Simulation summary

HSE06 ΔSCF on r²SCAN+rVV10 geometries predicts that a surface O atom (bonded to H and Ga, and to Zr of the adsorbate; 0.2 Å below the adsorbate-free surface's top heavy atom) beside the adsorbed product of the step O-H* + ZrCp(NMe2)3 → O-Zr(C5H5)(NMe2)2* + HNMe2 on hydroxylated β-Ga2O3(010) surface with 5.8 terminal and 5.8 bridging OH groups per nm² (coverage 0.73 per nm²) (remark: its lab check passed, but had no case like this; the product may have lower forms) has an O 1s core-level binding energy (CLBE, from the surface's pre-adsorption vacuum level, aligned to one measured peak) of 537.24 eV and a ΔEB(O 1s) relative to the substrate line of 1.49 eV.

LAK on r²SCAN geometries gives a Ga atom (bonded to 5 O; 3.45 Å from the defect) at an O vacancy holding one H (charge -1; as H on metal; the missing O was bonded to 1 In and 2 Ga; nearest metals In at 1.8 Å, Ga at 2.0 Å, Ga at 2.2 Å, Ga at 3.3 Å and Ga at 3.5 Å) in amorphous oxide of In and Ga in the atomic ratio 1:5 (remark: such values missed their lab check; a learned potential made the glass; metals trap two of the electrons, and in HSE06 such forms are almost never as stable as charge +1) a ⁷¹Ga quadrupole coupling constant (C_Q) of 15.9 MHz.

HSE06-D3(BJ)//r²SCAN+rVV10 gives the ligand transfer F* + B(NMe2)3 → NMe2* + BF(NMe2)2, which hands NMe2 to a top Li atom (originally bonded to 5 F) on LiF(100) surface (1.18 nm² cell) (remark: not checked against measurements; a surface atom is also pulled from its site) an E(adsorbed products) − E(separated reactants) of 2.00 eV.

hybrid DFT (HSE06) predicts that diffusion of Zn-site Cd via Zn vacancies in sphalerite (zinc sulfide) (path: the lowest for long-range travel, charge -2) (remark: not checked against measurements) has a migration barrier Em of 1.39 eV.

harmonic transition-state theory on RPBE//rev-vdW-DF2 predicts that the reaction Ni(PF3)4* → Ni(PF3)3* + PF3* on Ni/Si-terminated NiSi(111) precovered with 2.6 H per nm² (1.54 nm² cell) (remark: may be too fast, as any rise to the separated fragments isn't counted; the reactant is unbound in this method, so this means little) has a log10(kf/s⁻¹) at 200 °C of -0.6, a log10(kf/s⁻¹) at 300 °C of 1.9 and a log10(kf/s⁻¹) at 400 °C of 3.7.

r²SCAN+rVV10 predicts that InMe3 adsorbed on hydroxylated α-Al2O3(0001), with 5.1 terminal OH and 5.1 bridging OH per nm² (coverage 0.73 per nm², intact) (remark: partly dissociated, with a bond stretched by over 18%; a bond of the surface opens) has a shortest bond length between an In atom of the adsorbate and an O atom of the surface of 2.25 angstrom, a shortest bond length between an C atom of the adsorbate and an Al atom of the surface of 2.11 angstrom, a maximum adsorption-induced In–C bond length change of 0.410 angstrom and a maximum adsorption-induced C–H bond length change of 0.010 angstrom.

r²SCAN with HSE06 band edges predicts that interstitial Cl in ScAl7N8 (space group Cm) (an ordered alloy, with the pure elements as reservoirs) (remark: a lower state may be missing; not converged with the cell's size; not checked against measurements) has an E_form (EF at midgap) of 4.99 eV and a defect charge state q (EF at midgap) of 1 e.

DFT-PBEsol predicts that the fcc Cu Σ13 (320)[001] symmetric tilt GB with P at the boundary (1.45 solute atoms per nm²) (remark: the same calculation in r2SCAN missed its lab check) has an E_seg at the most stable site (reference: most stable site in bulk Cu, negative = bound) of -0.77 eV.

r²SCAN+rVV10 predicts that the reaction Nb-O + CH3OH → Nb-OCH3 + H-O of one molecule with one Nb-O bond in vitreous Nb2O5 (at one 1.83 Å bond picked as typical, with the attacked Nb bonded to 5 O, and the leaving O to 2 Nb at an angle of 136° to the bond, in the product) (remark: a learned potential made the glass; other bonds change too; the attacked bond doesn't fully break; the search may have missed a lower form) has a Bader effective charge of the Nb being attacked of 2.84 e, a net atomic charge of the leaving O from Bader analysis of -1.28 e, a Bader charge on the O atom of the molecule of -1.16 e and a net atomic charge of the transferred H from Bader analysis of 0.67 e.

LAK on r²SCAN geometries predicts that an O atom (bonded to 2 In and 2 Zn; 3.93 Å from the defect) at an O vacancy with one H 2.0 Å away (charge -1; as H on metal; the missing O was bonded to 3 In and 1 Zn; the metals nearest to the vacant site are Zn at 1.5 Å, In at 2.0 Å, In at 2.3 Å, In at 2.8 Å and In at 3.0 Å) in amorphous In-Zn oxide (In:Zn = 1:1) (remark: such values missed their lab check; a learned potential made the glass; it may ionize in a larger cell; metals trap two of the electrons, and in HSE06 such forms are almost never as stable as charge +1) has a ¹⁷O quadrupole coupling constant (C_Q) of 2.55 MHz.

harmonic transition-state theory on optB88-vdW//rev-vdW-DF2 gives the reaction MoH2Cp2* → MoH2(cyclo[CCHCHCHCH])(Cp)* + H* on Mo(321) precovered with 6.6 CO per nm² (1.67 nm² cell) (remark: the same calculation in rev-vdW-DF2 missed its lab check on clean surfaces' barriers; the barrier may be too low, as DFT didn't follow the whole path; DFT didn't follow the whole path; may be too fast, as any rise to the separated fragments isn't counted) a log10 of the reactive sticking coefficient at 300 °C, neglecting site blocking by the layer of 0.0.

PBE0-D3(BJ)//ωB97X-D3(BJ) gives the gas-phase proton-transfer reaction Ti(NH2)I3 + NH3 → Ti(NH2)2I2 + HI (remark: the same calculation in ωB97M-V missed its lab check on transition metals' reaction enthalpies) a heat of reaction ΔH at 298 K of 60.1 kJ/mol.